Simulation summary

| formula | space group | system | functional | surface energy [J/m2] |
|---|---|---|---|---|
| (112)-oriented Co2ZrSi2 surface | #129 | non-spin-polarized | DFT (r2SCAN) | 2.1 |